## B6Ba7MnO18 (space group R-3)
r²SCAN+U shifted to the HSE06 gap results
long-wavelength refractive index: 1.84
ε∞: 3.39
index of refraction n for 589 nm light: 1.91
zero-frequency electronic birefringence Δn(0): 0.028
Δn at 589 nm: 0.046
Abbe no.: 12

## Bi3O7Ru (space group C2221)
r2SCAN results
separation of the two highest valence bands in the VBM spin channel: 0.00 eV

## C28H22N4O2 (space group P-1)
r²SCAN+rVV10 results
B0: 13 GPa

## NiP6Ru (space group C2/m)
r2SCAN results
ε′(633 nm): 20
imaginary part of the relative permittivity at 633 nm: 15

## Cu3O11V2 (space group C2/m)
HSE06 results
largest sphere-integrated Cu moment magnitude: 0.73 Bohr magnetons
largest sphere-integrated O moment magnitude: 0.57 Bohr magnetons

## Ag3GaAl2 (space group P21/m)
r2SCAN results
V/N: 16.6 Å³/atom

## LaPtSr (space group Pmmn)
r²SCAN+rVV10 results
interband contribution to ε2 at 3 eV: 3.5
interband contribution to ε2 at 5 eV: 5.0

## Au3Ca4Sb (space group I4/mmm)
r2SCAN results
V/N: 24.8 Å³/atom